Within r2SCAN+rVV10, Hf0.5Zr0.5O2 with the monoclinic P21/c structure and 6.25% cationic substitution by Ce (in-plane lattice fixed to the polar phase's (001) plane at 0% biaxial strain, most stable orientation of this phase, one Hf15Zr15Ce2O64 special quasirandom structure) is found to have a mean net Bader charge of Ce of 2.41 e, a mean net Bader charge of Hf of 2.72 e, a mean net Bader charge of Zr of 2.68 e and a mean net Bader charge of O of -1.34 e.

Ce-doped polar orthorhombic ZrO2 (Pca2₁) with Ce on 6.25% of cation sites ((111) layer biaxially strained by +2%, one Zr30Ce2O64 quasirandom cell, no configurational averaging) was studied in r2SCAN+rVV10, where its mean net Bader charge of Ce equals 2.42 e, its mean net Bader charge of Zr equals 2.69 e and its mean net Bader charge of O equals -1.34 e.